Computed values

r2SCAN+rVV10 run on SiO2 (amorphous, dried, strained exposed Si, 1.4 free OH/nm²), tetrakis(ethylmethylamido)hafnium adsorbed, 1.45 nm² cell (remark: not checked against measurements; one patch of a glass that a learned potential made; the slab has a lower form) finished: molecular adsorption energy (negative if bound) = -3.73 eV
r2SCAN-D4//ωB97X-D3(BJ) run on gaseous SiCl3(acac), name: (acetylacetonato)trichlorosilane (remark: not checked against measurements) finished: IP_vert = 9.06 eV, AIE (cation is a loosely bound fragment complex) = 8.73 eV, vertical first electron affinity = 1.10 eV, adiabatic EA = 1.70 eV, vertical detachment energy (VDE) of the anion = 2.08 eV